Compound	Symmetry	Method	Result
ScTaFeRu	P4mm	r2SCAN meta-GGA	imaginary part of the dielectric constant due to interband transitions at 0.5 eV 39; imaginary part of the dielectric constant due to interband transitions at 0.75 eV 29; imaginary part of the dielectric constant due to interband transitions at 1 eV 28; imaginary part of the dielectric constant due to interband transitions at 1.25 eV 27; imaginary part of the dielectric constant due to interband transitions at 1.5 eV 25; imaginary part of the dielectric constant due to interband transitions at 2 eV 22
Fr2LiDyI6	Fm-3m	r2SCAN+rVV10	atomic volume 42 Å³ per atom
Sc3Ni2Ag	P4/mmm	r2SCAN meta-GGA	spectral width of the indefinite-permittivity range 0.00 eV; ⟨ε_2^inter⟩ (800–2500 nm) 18
MnRh5Se8	F-43m	r2SCAN meta-GGA	elastic stiffness constant C11 138 GPa; elastic stiffness constant C12 71.3 GPa; elastic stiffness constant C44 35.1 GPa